Calculations on Au(111) on TaN-ended Ta2N(10−11) (ε-Fe2N structure) with r²SCAN+rVV10 yield an ideal work of separation of 2.46 J m-2, an effective work of adhesion min(W_sep, 2γ_metal) of 2.45 J m-2, a Young contact angle θ_Y of 0 ° and an equilibrium interface separation d_eq of 2.05 Å.
With r²SCAN+rVV10, we obtain for Pm-3m YAg(111) on P63/mmc MoSe2(0001) (remark: this method failed a lab check: work of separation) an ideal work of separation of 1.11 J m-2.
With r²SCAN+rVV10, we obtain for the Cmcm ZrSi2(001)/Pm-3m MgPd(110) interface an ideal work of separation of 2.42 J m-2, a shortest nearest-neighbor distance across the interface of 2.38 Å and a contact potential difference Φ(ZrSi2) − Φ(MgPd) of 0.30 eV.
With r²SCAN+rVV10, we obtain for the Pm-3m NbRh3(110)/Pmc21 ScAlN2(110) [wurtzite (10-10)] interface (remark: this method failed a lab check: work of separation) an ideal work of separation of 2.76 J m-2.
With r²SCAN+rVV10, we obtain for the Pm-3m PrCd(110)/R-3c Ti2O3(01-12) interface an ideal work of separation of 1.47 J m-2, a shortest nearest-neighbor distance across the interface of 2.41 Å and a contact potential difference Φ(PrCd) − Φ(Ti2O3) of 0.54 eV.
With r²SCAN+rVV10, we obtain for the Fm-3m CoSi2(110)/I-42m NiSi3P4(102) interface (remark: this method failed a lab check: work of separation) an ideal work of separation of 2.32 J m-2.
With r²SCAN+rVV10, we obtain for Imma BaAg2(011) on Pm-3m ScPd3(111) an ideal work of separation of 2.00 J m-2, a shortest nearest-neighbor distance across the interface of 2.65 Å and a contact potential difference Φ(BaAg2) − Φ(ScPd3) of -2.17 eV.
Calculations on YF3(010) with a Hf(0001) overlayer with r²SCAN+rVV10 (remark: this method failed a lab check: a work of adhesion's change between two substrates) yield an ideal work of separation of 0.91 J m-2, an effective work of adhesion min(W_sep, 2γ_metal) of 0.91 J m-2 and a Young contact angle θ_Y of 125 °.
With r²SCAN+rVV10, we obtain for TiAl-terminated Ti3AlN(001) with a Mo(110) overlayer (remark: this method failed its lab check) an ideal work of separation of 4.06 J m-2, an effective work of adhesion min(W_sep, 2γ_metal) of 4.06 J m-2 and a Young contact angle θ_Y of 78 °.
With r²SCAN+rVV10, we obtain for the Fd-3m La2Hf2O7(110)/F-43m ZnTe(110) interface an ideal work of separation of 0.44 J m-2, a shortest nearest-neighbor distance across the interface of 1.92 Å and an interface dipole potential of -1.05 eV.
With r²SCAN+rVV10, we obtain for the P4/mbm Hf3Ge2(111)/I41md TaAs(101) interface an ideal work of separation of 3.53 J m-2, a shortest nearest-neighbor distance across the interface of 2.51 Å and a contact potential difference Φ(Hf3Ge2) − Φ(TaAs) of -0.75 eV.
Calculations on the Pm-3m PdCu3(100)/Pm-3m TlCl(100) interface with r²SCAN+rVV10 (remark: this method failed a lab check: work of separation) yield an ideal work of separation of 0.75 J m-2.